Mg3IrZn8 [#156], Mn_{Mg} (next to 4 Mg and 12 Zn), substitution level 1/9 | r²SCAN | mean density of states in a window of roughly ±0.4 eV centred on E_F: 0.239 states/eV per atom | spin polarisation in the vicinity of the Fermi level: -14.85 % | total magnetic moment per cell: 2.448 Bohr magnetons | max. atomic spin moment m_s: 3.958 Bohr magnetons
full-Heusler LiIrGa2 | r²SCAN | mean density of states in a window of roughly ±0.4 eV centred on E_F: 0.390 states/eV per atom
LaPdNi3B [P6/mmm], neutral La vacancy (6-fold site), 36-atom cell | GGA-PBEsol | mean density of states in a window of roughly ±0.4 eV centred on E_F: 0.456 states/eV per atom
SnTe2 [#205], I_{Te}, substitution level 1/16 | r²SCAN (remark: doubtful: the average over energy may be far from the value at the Fermi level itself, and can even change the other way) | mean density of states in a window of roughly ±0.4 eV centred on E_F: 0.233 states/eV per atom
Ca2Ag [#139], Li_{Ag}, substitution level 1/9 | HSE | mean density of states in a window of roughly ±0.4 eV centred on E_F: 0.710 states/eV per atom
Ti2NbCo3 [#74], Co_{Ti}^{×} (12-fold site), 24-atom simulation cell | r2SCAN+rVV10 | mean density of states in a window of roughly ±0.4 eV centred on E_F: 0.683 states/eV per atom | spin polarisation in the vicinity of the Fermi level: 9.84 % | total magnetic moment per cell: 11.05 Bohr magnetons | max. atomic spin moment m_s: 1.665 Bohr magnetons
SrAg3Se3 [#148], Au_{Ag}, substitution level 1/12 | r²SCAN | mean density of states in a window of roughly ±0.4 eV centred on E_F: 0.640 states/eV per atom
PtTe2 [P-3m1], Ga substituting for Pt, 1 in 9 | r2SCAN-L | mean density of states in a window of roughly ±0.4 eV centred on E_F: 0.368 states/eV per atom
L12 FePd3 [#221] | r²SCAN | mean density of states in a window of roughly ±0.4 eV centred on E_F: 0.716 states/eV per atom | spin polarisation in the vicinity of the Fermi level: -44.44 % | max. atomic spin moment m_s: 3.577 Bohr magnetons [lab value: ordered moment = 2.73 μB (AuCu3 type, for Fe, literature value, atomic order possibly incomplete)]
W3Cr [#225] | r²SCAN | mean density of states in a window of roughly ±0.4 eV centred on E_F: 0.508 states/eV per atom
Mo3Si5C8 [#160], P_{Si} (site 4 of 5), 5% P doping | GGA-PBEsol | mean density of states in a window of roughly ±0.4 eV centred on E_F: 0.387 states/eV per atom
GeSiCSn [#8], Ga_{Si} (site 3 of 3), 8.33% Ga doping | GGA-PBEsol | mean density of states in a window of roughly ±0.4 eV centred on E_F: 0.108 states/eV per atom
MgLaSn [#194], V_{La}^{×} (site 1 of 2), 36-atom simulation cell | r²SCAN | mean density of states in a window of roughly ±0.4 eV centred on E_F: 0.542 states/eV per atom
AlB2-type VB2, N_{i}^{×}, 24-atom simulation cell | GGA-PBEsol | mean density of states in a window of roughly ±0.4 eV centred on E_F: 0.393 states/eV per atom
Ta2CuAl5 [#123], V_{Cu}^{×}, 32-atom simulation cell | r2SCAN+SOC | mean density of states in a window of roughly ±0.4 eV centred on E_F: 0.510 states/eV per atom
Sc6Se2TeS3 [#5] | GGA-PBEsol | mean density of states in a window of roughly ±0.4 eV centred on E_F: 0.499 states/eV per atom | alloy formation enthalpy from the Immm parent compounds Sc3SeS2 and Sc3SeTe2: 8.416 meV per atom
ordered Ta0.75Nb0.25P [#44], V_{P}^{×} (next to 2 Nb and 4 Ta), 32-atom simulation cell | r²SCAN | mean density of states in a window of roughly ±0.4 eV centred on E_F: 0.271 states/eV per atom
Mg9InGa2 [P4/mmm] | HLE17 | mean density of states in a window of roughly ±0.4 eV centred on E_F: 0.393 states/eV per atom
Y2Rh5P2 [P4/mmm], Se substituting for P, 1 in 8 | r2SCAN+SOC | mean density of states in a window of roughly ±0.4 eV centred on E_F: 0.436 states/eV per atom
Ti4Ni3 [R-3] | DFT-LDA | mean density of states in a window of roughly ±0.4 eV centred on E_F: 1.313 states/eV per atom
RbAgBr3 [I4/m], neutral Ag vacancy (site 1 of 2), 30-atom cell | r²SCAN | mean density of states in a window of roughly ±0.4 eV centred on E_F: 0.352 states/eV per atom
ordered NbMoS3.5Se0.5 [#156] | DFT-LDA | mean density of states in a window of roughly ±0.4 eV centred on E_F: 0.373 states/eV per atom
Hf2Zr2WC5 [#160] | r²SCAN | mean density of states in a window of roughly ±0.4 eV centred on E_F: 0.203 states/eV per atom
PdW15 [#166], distant pair | DFT-LDA | mean density of states in a window of roughly ±0.4 eV centred on E_F: 0.596 states/eV per atom
ScTiP [#129] | r²SCAN | mean density of states in a window of roughly ±0.4 eV centred on E_F: 0.749 states/eV per atom
HfWO4 [#109] | r2SCAN+D3(BJ)-ATM | mean density of states in a window of roughly ±0.4 eV centred on E_F: 0.356 states/eV per atom
antiperovskite MgCo3C [Pm-3m] | DFT-LDA | mean density of states in a window of roughly ±0.4 eV centred on E_F: 1.077 states/eV per atom | spin polarisation in the vicinity of the Fermi level: -23.63 % | max. atomic spin moment m_s: 0.308 Bohr magnetons
IrRh3 [#221], Au_{Rh}, substitution level 1/24 | r²SCAN | mean density of states in a window of roughly ±0.4 eV centred on E_F: 1.221 states/eV per atom
Ta6S11Br [#157], dopants on nearby sites | OFR2 | mean density of states in a window of roughly ±0.4 eV centred on E_F: 0.540 states/eV per atom
CaLa4Te5 [#87], P_{Te} (next to 1 Ca and 5 La), substitution level 1/15 | r²SCAN | mean density of states in a window of roughly ±0.4 eV centred on E_F: 0.547 states/eV per atom
La2Rh3CuGa4 [#115], Pt_{Rh} (4-fold site), 8.33% Pt doping | r2SCAN+SOC | mean density of states in a window of roughly ±0.4 eV centred on E_F: 0.662 states/eV per atom
MoCo2Ni [#139] | MS1 | mean density of states in a window of roughly ±0.4 eV centred on E_F: 1.002 states/eV per atom